| Crystal | Symmetry | Theory | Result |
|---|---|---|---|
| CsBaSb | P-62m | HSE06 | calculated least direct gap 0.99 eV; calculated band gap with spin-orbit coupling 0.95 eV |
| NaCuSiS3 | No. 9 | r²SCAN | electronic permittivity by r2SCAN 5.50 |